Computed values

- ErMgTl in P-62m, (21-31) surface: DFT (r2SCAN) E<sub>surf</sub> 1.13 J/m²
- C40 TaSi2 in P6422, (21-31) surface: DFT (r2SCAN) E<sub>surf</sub> 2.28 J/m²
- BaLu<sub>2</sub>Te<sub>4</sub> (111) surface in Pnma: DFT (r2SCAN) E<sub>surf</sub> 0.58 J/m²
- PbIn2Te2Se2 in Cccm, (011) surface: r2SCAN+rVV10 E<sub>surf</sub> 0.27 J/m²
- Y<sub>6</sub>In<sub>2</sub>N (111) surface in Fm-3m: DFT (r2SCAN) E<sub>surf</sub> 0.98 J/m²
- Zr<sub>2</sub>Te<sub>3</sub> (11-20) surface in R-3: DFT (r2SCAN) E<sub>surf</sub> 0.58 J/m²
- orthorhombic yttrium fluoride (101) surface: DFT (r2SCAN) E<sub>surf</sub> 0.65 J/m²
- HfFe<sub>6</sub>Al<sub>6</sub> (011) surface in Immm: DFT (r2SCAN) E<sub>surf</sub> 2.19 J/m²
- Rb<sub>2</sub>Sb<sub>3</sub>Te<sub>6</sub> (11-1) surface in C2/m: r2SCAN+rVV10 E<sub>surf</sub> 0.24 J/m²
- Nb<sub>2</sub>V<sub>2</sub>C<sub>3</sub> (31-1) surface in C2/m: DFT (r2SCAN) E<sub>surf</sub> 2.02 J/m²
- GeSi<sub>3</sub>O<sub>8</sub> (010) surface in Immm: DFT (r2SCAN) E<sub>surf</sub> 1.25 J/m²
- hcp gadolinium (20-23) surface in P6<sub>3</sub>/mmc: DFT (r2SCAN) E<sub>surf</sub> 1.02 J/m²
- CaY<sub>2</sub>Ge<sub>4</sub>O<sub>12</sub> (110) surface in Cmme: r2SCAN+rVV10 (remark: may be polar) E<sub>surf</sub> 1.56 J/m²
- Na<sub>3</sub>HgF<sub>6</sub> (0001) surface in R3: r2SCAN+rVV10 E<sub>surf</sub> 0.46 J/m²
- Cs2NaBiBr6 in Fm-3m, (331) surface: r2SCAN+rVV10 E<sub>surf</sub> 0.28 J/m²
- In3Te2 in R-3m, (01-12) surface: DFT (r2SCAN) E<sub>surf</sub> 0.29 J/m²
- TlCl2 in I41/a, (114) surface: DFT (r2SCAN) E<sub>surf</sub> 0.12 J/m²
- La2B3C2 in Cmmm, (110) surface: DFT (r2SCAN) E<sub>surf</sub> 1.21 J/m²
- MgCd<sub>3</sub>Te<sub>4</sub> (010) surface in Amm2: r2SCAN+rVV10 E<sub>surf</sub> 0.47 J/m²
- CaGe<sub>4</sub>O<sub>9</sub> (130) surface in C2: DFT (r2SCAN) E<sub>surf</sub> 1.20 J/m²
- defect chalcopyrite CdIn2Se4 in I-4, (100) surface: r2SCAN+rVV10 E<sub>surf</sub> 0.61 J/m²
- Cd2GeO4 in Pnma, (011) surface: DFT (r2SCAN) (remark: perhaps lowered by a distortion) E<sub>surf</sub> 0.66 J/m²
- TaCo<sub>2</sub>B<sub>2</sub> (112) surface in I4/mmm, treated as non-magnetic: DFT (r2SCAN) E<sub>surf</sub> 3.02 J/m²
- sodium niobate (NaNbO<sub>3</sub>) in R3c, (02-21) face: DFT (r2SCAN) E<sub>surf</sub> 1.05 J/m²